Simulation summary

| compound | case | theory | remark | result |
|---|---|---|---|---|
| surface reaction CHCCCCH_ads → CHCCC_ads + CH_ads over Mo(110) | - | r2SCAN+rVV10//rev-vdW-DF2 | not checked against measurements | reaction energy (each species adsorbed separately) -0.81 eV |
| the reaction AlH(hfac)* → Al(hfac)* + H* on Ir(111) | hfac: hexafluoroacetylacetonate | rev-vdW-DF2 | this method puts whole depositions too far uphill; a bond is so stretched that an adsorbate may be little more than its pieces | reaction energy (each species adsorbed separately) 0.06 eV |
| the reaction SiI2CH2CHCH2* → CH2CHCH2* + SiI2* on Ni-terminated δ-Ni2Si(100) (axes b < a < c) | - | optB88-vdW//rev-vdW-DF2 | not checked against measurements; a bond is so stretched that an adsorbate may be little more than its pieces | reaction energy (each species adsorbed separately) 0.18 eV |
| the reaction AlH2(Cp)* → AlH2* + (Cp)* on Al-terminated Al3Ti(110) | - | RPBE//rev-vdW-DF2 | this method puts whole depositions too far uphill | reaction energy (each species adsorbed separately) 0.45 eV |
| β-Si3N4(0001) with 6.0 OH and 6.0 NH per nm² | reaction O-H* + Ru(chd)(CO)3 → O-Ru(CO)3(chd·H)* (Ru(chd)(CO)3 = tricarbonyl(1,3-cyclohexadiene)ruthenium), 1.50 nm² cell | rev-vdW-DF2//r2SCAN+rVV10 | not checked against measurements; the slab has a lower form | reaction energy (from the separated reactants to the adsorbed products) 0.10 eV |
| surface reaction BH₂OH_ads → BH₂_ads + OH_ads over W(110) | - | rev-vdW-DF2 | not checked against measurements | reaction energy (each species adsorbed separately) -0.18 eV |
| Hf₂Si₂O₅N₂ with an amorphous structure | reaction Hf-N + HF → Hf-F + H-N of one molecule with one Hf-N bond, at one 2.12 Å bond picked for a low product, with the attacked Hf bonded to 3 N and 3 O, and the leaving N to 2 Si and 1 Hf at angles of 121° and 123° to the bond | rev-vdW-DF2 on r2SCAN+rVV10 geometries | the same calculation in r2SCAN+rVV10 missed its lab check on reaction energies; a learned potential made the glass; other bonds change too; the search is unsure in glasses with a metal; the molecule splits at another bond first; the attacked bond doesn't fully break | reaction energy (from the free gas and the empty glass, negative if favourable) -1.96 eV |
| splitting of chemisorbed SiHCH₃ into adsorbed SiCH₃ and a hydrogen adatom on Si-terminated NiSi₂(111) | - | optB88-vdW//rev-vdW-DF2 | not checked against measurements | reaction energy (each species adsorbed separately) -0.06 eV |
| amorphous SiO2 with 4.1 OH per nm² | reaction [C2H3O2]* + Hf(MeCp)2Me(OMe) → Me* + [C2H3O2]Hf(MeCp)2(OMe) (Hf(MeCp)2Me(OMe) = methoxo(methyl)bis(methylcyclopentadienyl)hafnium) at a full inhibitor layer of acetic acid (bound by AcOH + OH* → C2H3O2* + H2O; 3.4 per nm²), 1.45 nm² cell | r2SCAN+rVV10 | not checked against measurements; one patch of a glass that a learned potential made; the separated products may be too high; the slab has a lower form | reaction energy (from the separated reactants to the separated products) -0.68 eV |
| the reaction Co(PF3)* → Co* + PF3* on Co/Si-terminated CoSi(100) precovered with 15.4 Si per nm² | 1.17 nm² cell | rev-vdW-DF2 | this method puts whole depositions too far uphill; the surface itself rearranges; the layer rearranges into a higher form than its reference, and a lower one may exist | reaction energy (each species adsorbed separately) 0.51 eV |
| the reaction CH3CH2CH* → CH3CH2C* + H* on Si-terminated hexagonal MoSi2(10-11) | - | RPBE//rev-vdW-DF2 | not checked against measurements | reaction energy (each species adsorbed separately) 0.51 eV |
| amorphous Ta2O5 with 4.7 OH per nm² | reaction O-H* + Hf(NMe2)4 → O-Hf(NMe2)3* + HNMe2 (Hf(NMe2)4 = tetrakis(dimethylamido)hafnium) at a full inhibitor layer of acetylacetone (enol) (bound by Hacac + OH* → C5H7O2* + H2O; 3.1 per nm²), 1.27 nm² cell | rev-vdW-DF2//r2SCAN+rVV10 | not checked against measurements; one patch of a glass that a learned potential made; the separated products may be too high; the slab has a lower form | reaction energy (from the separated reactants to the separated products) -1.47 eV |
| Br-covered Ru(0001) (4.0 Br atoms per nm² on the terrace) | etch step *RuBr + *Br → RuBr2(g) (the Ru is an adatom, and takes Br from the terrace), 1.01 nm^2 surface supercell | RPBE//r2SCAN+rVV10 | not checked against measurements | reaction energy (to the adsorbed products, before desorption) 0.34 eV; reaction energy (to the adsorbed product in its lowest form found) 0.17 eV |
| reaction Ti(N(CH3)2)* → Ti(CH3NCH2)* + H* on Si-terminated TiSi(210) (axes b < c < a) | - | RPBE//rev-vdW-DF2 | this method puts whole depositions too far uphill | reaction energy (each species adsorbed separately) 0.39 eV |
| OH-terminated amorphous HfO₂ (6.7 OH nm⁻²) | reaction O-H* + HfI4 → O-HfI3* + HI at a full inhibitor layer of ethanol (bound by EtOH + OH* → C2H5O* + H2O; 5.9 per nm²), simulation cell cross-section 1.19 nm² | HSE06-D3(BJ)//r2SCAN+rVV10 | not checked against measurements; one patch of a glass that a learned potential made; the separated products may be too high | reaction energy (from the separated reactants to the separated products) -0.56 eV |
| OCHNCHO* → OCHNCO* + H* on Cu(111) | - | optB88-vdW//rev-vdW-DF2 | not checked against measurements | reaction energy (each species adsorbed separately) 1.01 eV |
| CH₃CH(CH₃)NC(CH₃)O + O → CH₃CH(CH₂)NC(CH₃)O + OH reaction with all species adsorbed on Co(0001) | - | r2SCAN+rVV10//rev-vdW-DF2 | not checked against measurements | reaction energy (each species adsorbed separately) 0.12 eV |
| H-elimination step cyclo[CH₂CH₂CH₂CH₂CH₂CH₂]* → cyclo[CH₂CH₂CH₂CH₂CH₂CH]* + H* on an Rh(111) slab | - | rev-vdW-DF2 | not checked against measurements | reaction energy (each species adsorbed separately) 0.04 eV |
| Si₂N₂O with an amorphous structure | reaction Si-N + H2O → Si-OH + H-N of one molecule with one Si-N bond, at a typical 1.75 Å bond making Si–N–Si angles of 90° and 151°, target Si bonded to 4 N, leaving N to 3 Si | rev-vdW-DF2 on r2SCAN+rVV10 geometries | the same calculation in r2SCAN+rVV10 missed its lab check on reaction energies; a learned potential made the glass | reaction energy (from the free gas and the empty glass, negative if favourable) 1.06 eV |
| the reaction Co(tmeda)Cl2* + Al(CH3)3* → Co(tmeda)Cl* + Al(CH3)3Cl* on Al/Co-terminated CoAl(110) | tmeda: tetramethylethylenediamine | optB88-vdW//rev-vdW-DF2 | this method puts whole depositions too far uphill | reaction energy (each species adsorbed separately) -0.44 eV |
| otherwise clean 2×1-reconstructed Si(001) with one As atom at the closest like top site that shares no bond with the site | reaction H* + H* → H2(g) (recombinative desorption) at the two atoms of one dimer (Si-H and Si-H), periodic surface cell, 2.36 nm² | r2SCAN+rVV10 | not checked against measurements | reaction energy (to the separated products) 2.14 eV; reaction energy (to the adsorbed products, before desorption) 2.08 eV; desorption energy of the gaseous product 0.05 eV |
| Cu₂O(100) with 5.6 bridging OH per 100 Å² (model for the native oxide on copper) | reaction BuPO3H2 → O2P(OH)Bu* + H* (by O-H scission; BuPO3H2 = butylphosphonic acid), simulation cell cross-section 1.43 nm² | r2SCAN+rVV10 | not checked against measurements | reaction energy (from the separated reactants to the adsorbed products) -1.72 eV |
| surface reaction CH₃CHCH₂* → CH₂CHCH₂* + H* on the Si-terminated MnP-type RhSi(011) surface (axes b < a < c) | - | r2SCAN+rVV10//rev-vdW-DF2 | not checked against measurements | reaction energy (each species adsorbed separately) -0.06 eV |
| conversion of adsorbed MoO₂(NH₃)Cl to adsorbed MoO₂(HCl)(NH₂) on Mo/N-terminated β-Mo₂N(001) | - | r2SCAN+rVV10//rev-vdW-DF2 | this method puts whole depositions too far uphill; a bond is so stretched that an adsorbate may be little more than its pieces | reaction energy (each species adsorbed separately) 1.58 eV |